Formula & Symmetry & Theory & Average volume per atom [Å³/atom] \\
\hline
AuBaKTe & P4/nmm & r2SCAN & 35 \\
CoLi$_{2}$O$_{3}$ & Fddd & r2SCAN+U & 8 \\
NiSnTe & P2$_{1}$3 & r2SCAN & 21 \\
MnAlSi2 & Pnma & r2SCAN & 13 \\
InN$_{2}$Y & Pnma & r2SCAN & 14 \\
Al$_{3}$NbO$_{6}$ & P1 & r2SCAN & 10 \\
Hf$_{3}$MgMo & Pm-3m & r2SCAN & 21 \\
CGa$_{5}$ & C2 & r2SCAN & 18 \\